Calculated properties

Within self-consistent phonons (a learned potential corrected by r2SCAN, on DFT's structure as the potential relaxed it when warm), Na3Li5Si2O8 (space group I41) (temperature: 300) is found to have a lowest static phonon frequency in the supercell at 300 K (SCPH, r2SCAN-corrected potential) of 52 cm⁻¹, a static ω of the softest cell-doubling phonon (T = 300 K, SCPH, r²SCAN-corrected ML potential) of 52 cm⁻¹, a lowest static optical phonon frequency at Γ (SCPH, r²SCAN-corrected potential, 300 K) of 55 cm⁻¹, a static frequency of the softest zone-centre optic mode, when that mode is polar, from SCPH at 300 K using an r²SCAN-corrected interatomic potential of 55 cm⁻¹, a degree of anharmonicity at 300 K with zero-point vibrations included (SCPH, ML potential corrected to r2SCAN) of 0.22 and a SCPH volume V at T = 300 K with an interatomic potential corrected to the r2SCAN level of 10.88 Å³/atom.
Within self-consistent phonons (a learned potential corrected by r2SCAN, on DFT's structure as the potential relaxed it when warm), Sc2SeS2 (space group C2/m) (temperature: 300) is found to have a lowest static phonon frequency in the supercell at 300 K (SCPH, r2SCAN-corrected potential) of 52 cm⁻¹, a static ω of the softest cell-doubling phonon (T = 300 K, SCPH, r²SCAN-corrected ML potential) of 58 cm⁻¹, a lowest static optical phonon frequency at Γ (SCPH, r²SCAN-corrected potential, 300 K) of 108 cm⁻¹, an anharmonicity measure σ at 300 K from SCPH with an r2SCAN-corrected potential of 0.21, a SCPH volume V at T = 300 K with an interatomic potential corrected to the r2SCAN level of 22.52 Å³/atom and a SCPH lattice vibrational free energy at 300 K (r2SCAN-corrected machine-learned force field) of -3.5 meV per atom.
Within self-consistent phonons (a learned potential corrected by r2SCAN+rVV10, on DFT's structure as the potential relaxed it when warm), Cs2Te2 (cesium telluride) (space group Pbam) (temperature: 300) is found to have a lowest static phonon frequency in the supercell at 300 K (SCPH, r2SCAN-corrected potential) of 18 cm⁻¹, a static ω of the softest cell-doubling phonon (T = 300 K, SCPH, r²SCAN-corrected ML potential) of 18 cm⁻¹, a lowest static optical phonon frequency at Γ (SCPH, r²SCAN-corrected potential, 300 K) of 27 cm⁻¹, a static frequency of the softest zone-centre optic mode, when that mode is polar, from SCPH at 300 K using an r²SCAN-corrected interatomic potential of 27 cm⁻¹, a σ^A (300 K, SCPH, r²SCAN+rVV10-corrected ML potential) of 0.27 and a SCPH lattice vibrational free energy at 300 K (r2SCAN-corrected machine-learned force field) of -94.5 meV per atom.
Within self-consistent phonons (a learned potential corrected by r2SCAN+rVV10, on DFT's structure as the potential relaxed it when warm), Rb2Ca2SbAs (space group P4mm) (temperature: 300) is found to have a lowest static phonon frequency in the supercell at 300 K (SCPH, r2SCAN-corrected potential) of 22 cm⁻¹, a static ω of the softest cell-doubling phonon (T = 300 K, SCPH, r²SCAN-corrected ML potential) of 22 cm⁻¹, a lowest static optical phonon frequency at Γ (SCPH, r²SCAN-corrected potential, 300 K) of 44 cm⁻¹, a static frequency of the softest zone-centre optic mode, when that mode is polar, from SCPH at 300 K using an r²SCAN-corrected interatomic potential of 44 cm⁻¹, a σ^A (300 K, SCPH, r²SCAN+rVV10-corrected ML potential) of 0.22 and a SCPH volume V at T = 300 K with an interatomic potential corrected to the r2SCAN level of 38.01 Å³/atom.